Calculated properties

aniline adsorbed on bare TaC(100), coverage 0.78 per nm², intact by r2SCAN+rVV10 → closest bonding distance of adsorbate N to surface Ta 2.41 Å, largest change in C-N bond length on adsorption 0.035 Å, maximum adsorption-induced C–C bond length change -0.012 Å